Computed values

When the point defect V<sub>Ag</sub><sup>×</sup> in AgGeTaO<sub>5</sub> (space group C2/c, monoclinic) (simulation box of 32 atoms) is calculated with r²SCAN, the M<sub>tot</sub> per cell is 1 μ_B and the largest atomic spin magnetic moment is 0.213 μ_B.
When Pt substituting for Al in MgAl2O4 (space group I41/amd) (1 in 8) is calculated with vdW-DF-cx, the M<sub>tot</sub> per cell is 1 μ_B and the largest atomic spin magnetic moment is 0.559 μ_B.
We ran r2SCAN+rVV10 on the point defect F<sub>i</sub><sup>×</sup> in CrAuF<sub>6</sub> (space group R-3, rhombohedral) (simulation box of 32 atoms) (remark: doubtful: the cell isn't fully relaxed) and found that its M<sub>tot</sub> per cell is 7.001 μ_B and its largest atomic spin magnetic moment is 2.302 μ_B.
When Mn substituting for Zr (8-fold site) in Zr3GeO8 (space group I-42m) (1 in 6) is calculated with PBEsol+U, the M<sub>tot</sub> per cell is 3 μ_B and the largest atomic spin magnetic moment is 3.375 μ_B.
When a neutral Cd vacancy in MgCdZn2O4 (space group I-42m) (32-atom cell) is calculated with HSE06, the M<sub>tot</sub> per cell is 2 μ_B and the largest atomic spin magnetic moment is 0.433 μ_B.
When the point defect V<sub>In</sub><sup>×</sup> in ZnInNO (space group Pca2<sub>1</sub>, orthorhombic) (simulation box of 32 atoms) is calculated with r2SCAN+D3(BJ), the M<sub>tot</sub> per cell is 3 μ_B and the largest atomic spin magnetic moment is 0.704 μ_B.
When the point defect I<sub>S</sub> in Ag<sub>4</sub>TeO<sub>4</sub>S (space group P2<sub>1</sub>3, cubic) (substituted fraction x = 1/4) is calculated with BEEF-vdW, the M<sub>tot</sub> per cell is 0.998 μ_B and the largest atomic spin magnetic moment is 0.153 μ_B.
We ran MS0 on the point defect I<sub>Po</sub> in FrYPo<sub>2</sub> (space group P6<sub>3</sub>/mmc, hexagonal) (doped with 6.25% iodine) (remark: doubtful) and found that its M<sub>tot</sub> per cell is 0.333 μ_B and its largest atomic spin magnetic moment is 0.045 μ_B.
When the point defect P<sub>S</sub> in YAsS (space group Pnma, orthorhombic) (substituted fraction x = 1/16) is calculated with PBEsol (remark: doubtful), the M<sub>tot</sub> per cell is 0.995 μ_B.
We ran r2SCAN+rVV10 on the point defect Mo<sub>Ge</sub> in MgAgAs-type TiPtGe (substituted fraction x = 1/8) and found that its M<sub>tot</sub> per cell is 2 μ_B and its largest atomic spin magnetic moment is 1.155 μ_B.
We ran LDA on the point defect In<sub>Nb</sub> in ilmenite lithium metaniobate (substituted fraction x = 1/8) and found that its M<sub>tot</sub> per cell is 2 μ_B and its largest atomic spin magnetic moment is 0.286 μ_B.
We ran PBEsol on the point defect I<sub>Se</sub> in Co<sub>3</sub>Sn<sub>2</sub>Se<sub>2</sub> (space group R-3m, rhombohedral) (substituted fraction x = 1/8) (remark: doubtful: the smearing may have much effect on the result) and found that its M<sub>tot</sub> per cell is 3.898 μ_B and its largest atomic spin magnetic moment is 0.394 μ_B.